Crystal & Space group & System & Method & Workfunction [eV] \\
\hline
(11-20)-oriented AuIn2SnBi surface & P3m1 & 9.0 Å thick film & DFT (r2SCAN) & 4.1 \\